DFT results

Ga at the Σ3 (112)[1-10] symmetric tilt grain boundary in bcc Mo, substituting on the most compressed Mo site, one solute atom per 0.73 nm² by DFT-r2SCAN (remark: this method missed its lab check) => solute segregation energy, referenced to a substitutional site in bulk Mo (negative values favour segregation) 0.07 eV